DFT results

Compound & Symmetry & System & Method & Remark & Result \\
\hline
CuIn2Sb2 & P21/c & (001) surface, 5.6 Å film & rev-vdW-DF2 & - & work function 4.1 eV \\
V$_{2}$Sn & I4/mmm & (101) face, d$_{slab}$ = 15.2 Å & PBEsol & - & density of states within about 0.2 eV of the Fermi level 0.827 states/eV per atom \\
CoCuAl2 & Fm-3m & (110) surface, 6.1 Å film & r2SCAN+rVV10 & - & surface energy 1.8 J/m² \\
Sc$_{2}$FePt & P4/mmm & - & r²SCAN & doubtful & mean Fermi velocity 6.976 10⁵ m/s \\
Zr$_{3}$GaSe & Cmcm & - & PBEsol & - & energy of formation -0.8 eV per atom \\
Ca$_{2}$Ru$_{2}$BC & P4mm & - & LDA & - & density of states within about 0.4 eV of the Fermi level 0.654 states/eV per atom \\
ordered Mg$_{0.25}$Zn$_{0.75}$O & P2$_{1}$/m & (010) face, d$_{slab}$ = 4.5 Å & PBEsol & - & work function 4.7 eV \\
La$_{2}$YPt$_{4}$Ga$_{3}$ & C222 & neutral Pt vacancy (site 3 of 3), cell size N$_{atoms}$ = 30 & PBEsol & - & density of states within about 0.4 eV of the Fermi level 0.710 states/eV per atom \\
TiMnFeAl & F-43m & - & PBEsol & - & volume 12 Å³ per atom \\
ZrIn$_{2}$Ga & I4/mmm & (100) face, d$_{slab}$ = 8.2 Å & WC & doubtful: it includes the strain energy of another functional's geometry & surface energy 1.4 J/m² \\
ZrSnS$_{3}$Se & P3m1 & Pb-for-Sn substitution (site 1 of 2), 1 of 6 replaced & r2SCAN+D3(BJ) & - & substitution energy 1.3 eV \\
ordered Zr$_{0.5}$Ti$_{0.5}$MoC$_{2}$ & C2/m & (010) face, d$_{slab}$ = 6.2 Å & PET-OMat-S (machine-learned potential) & - & surface energy 2.6 J/m² \\
Rb$_{2}$NiH$_{4}$ & - & (100)-oriented film, ≈9-Å-thick layer, indices in the ordered crystal's lattice basis & HSE06 & - & calculated smallest direct gap 2.816 eV \\
Ag$_{3}$SiTe$_{4}$ & Pmn2$_{1}$ & (110) face, d$_{slab}$ = 11.3 Å & MACE-MPA-0 (machine-learned potential) & - & surface energy 0.1 J/m² \\
Pu$_{2}$Ni$_{2}$In & P4/mbm & (100) face, d$_{slab}$ = 14.2 Å & PBEsol & not the ground state & work function 3.1 eV \\
L10 AuCu & - & (101) face, d$_{slab}$ = 15.5 Å & PBEsol & doubtful & density of states within about 0.2 eV of the Fermi level 0.288 states/eV per atom \\